Calculated properties

crystal	symmetry	case	method	total spin magnetic moment of the cell [Bohr magnetons]	largest atomic spin magnetic moment [Bohr magnetons]
BaBe3O4 (barium beryllium oxide)	P-62c	Cl replacing O (Cl_O) (5-fold site), substituted fraction x = 1/32	GGA-PBEsol	1	0.030